Calculated properties

When Cs2PdAg2 in Immm is calculated with DFT-r2SCAN, the r2SCAN resistivity of a square wire of width 8 nm at 300 K is 40.1 uOhm cm.

We ran r2SCAN0 on Dy3GaO6 in Cmc2_1 and found that its density ρ is 8.33 g/cm3 and its signed distance to the hull of all other phases (positive above) is -1 meV per atom.